Computed values

DSH predicts that YCdAsO (space group P4/nmm) (on the lattice of YZnAsO) has a calculated bandgap energy of 1.8 eV.

HSE06 gives Ti2VSn (space group P4_2/mmc) a calculated bandgap energy of 0.0 eV.

r²SCAN-L predicts that CrZn3Se4 (space group P-43m) (no spin) has a calculated bandgap energy of 0.0 eV.

HSE06 gives Y2S2Se (space group C2/m) a calculated bandgap energy of 2.2 eV.